formula	theory	result
garnet-type {Lu₁₂}[Sc₈](Al₁₂)O₄₈ doped with Ce	VASP (LDA)	emission energy 2.642 eV; vibrational broadening at 300 K 206 meV
garnet-type {Ca₈Lu₄}[Hf₈](Al₁₂)O₄₈ doped with Ce	ΔSCF with PBEsol	emission energy 2.862 eV
{Lu10Y2}[Sc8](Al12)O48:Ce	ΔSCF with PBEsol	emission energy 2.586 eV
{Tb7Lu5}[Sc6Mg2](Al10Si2)O48:Ce	ΔSCF with PBEsol	emission energy 2.437 eV
{Y9Ca3}[Hf4Mg4](Al9Si3)O48:Ce	VASP (LDA)	emission energy 2.389 eV; vibrational broadening at 300 K 274 meV
{Ca11Y1}[Al8](Si11Al1)O48:Ce	ΔSCF with PBEsol	emission energy 2.547 eV